DFT results

According to HSE, Ag2CuF6 (P2_1/c, No. 14) has a calculated band gap of 1.81 eV.
According to r²SCAN, Al3Cu2Hf3Ir (P-62m, No. 189) has a states at the Fermi level per eV per atom of its element (Hf 5d) of 0.98, a states at the Fermi level per eV per atom of its element (Ir 5d) of 0.39, a states at the Fermi level per eV per atom of its element (Cu 3d) of 0.18 and a states at the Fermi level per eV per atom of its element (Al 3p) of 0.40.
According to r2SCAN+rVV10 shifted to the HSE06 gap, C24H22O12P4Rb2 (P-1, No. 2) has an onset of direct absorption at 1 per μm of 3.90 eV, a calculated onset above band gap of 0.02 eV, an onset of direct absorption at 10 per μm of 3.98 eV, a direct absorption at 589 nm of 0.00 per μm and an efficiency of an ideal solar cell 0.5 μm thick by direct absorption of 0.1 %.
According to r²SCAN, La2ZnAl2 (C2/m) has an elastic constant (C11) of 86.2 GPa, an elastic constant (C12) of 39.2 GPa, an elastic constant (C13) of 27.7 GPa, an elastic constant (C22) of 104 GPa, an elastic constant (C23) of 27.8 GPa and an elastic constant (C33) of 96.8 GPa.